Simulation summary

- Cd-In compound Cd<sub>3</sub>In [Pm-3m]: SevenNet-0 (machine-learned potential) atomic volume 24.4 Å³/atom
- hexagonal diamond Si [P63/mmc], (11-20) surface, 7.6 Å film, hydrogen-capped: LAK electron affinity χ 2.96 eV